DFT results

La₃HfBi₅ (112̄0) surface [P6₃/mcm, no. 193], Bi termination above 2 La by r²SCAN+rVV10 => work function φ 3.39 eV
HfRh (100) surface [Pm3̄m, no. 221], Rh termination above Hf by r2SCAN => work function φ 4.45 eV